First-principles data

crystal & symmetry & method & remark & ω_max(Γ) [cm^-1] \\
\hline
Nb₂W₃Al & R-3m, #166 & hybrid DFT (HSE06) & without LO-TO splitting & 487 \\